W (bcc) sigma-5 (310)[001] symmetric tilt boundary containing P (replacing W at the most open boundary site, coverage of one solute atom per 0.79 nm²) was studied in r2SCAN meta-GGA (remark: this method missed its lab check), where its ΔE_seg (bulk W substitutional reference, negative = exothermic segregation) equals -1.44 eV.